intermediate formed when AlCl3 undergoes gas-phase ligand exchange with AlH3 to yield AlHCl2 and AlH2Cl, singlet, with both the reactant and the product bonds / ωB97X-D3(BJ) / Al-Cl distance (bond that the reaction breaks) 2.24 Å / Al-Cl Mayer bond order (bond that the reaction breaks) 0.72 / Al-H distance (bond that the reaction breaks) 1.73 Å / Al-H Mayer bond order (bond that the reaction breaks) 0.44 / Al-H distance (bond that the reaction forms) 1.69 Å / Al-H Mayer bond order (bond that the reaction forms) 0.50